Q: What does SCAN give for Bi2ScAlO6 (space group P4/mmm, no. 123)?
A: The calculated lowest direct bandgap is 1.260 eV.

Q: What does vdW-DF-C09 give for AuNiBi2 (space group P-3m1, no. 164)?
A: The mean atomic volume is 22 A^3/atom.

Q: What does DFT (PBE) give for Ge2ZrTiO6 (space group I4mm, no. 107) (remark: doubtful)?
A: The lattice parameter c is 9.509 angstrom.

Task: estimate the DFT (PBE) result for W2NbSi6 (space group Fmmm, no. 69).
Answer: mass per unit volume 8.263 g/cm^3, nearest-neighbor distance averaged over all atoms 2.640 angstrom, a 4.594 angstrom, unit-cell edge length b 7.984 angstrom, lattice parameter c 13.79 angstrom and average of the 10 shortest interatomic distances from the Nb site 2.658 angstrom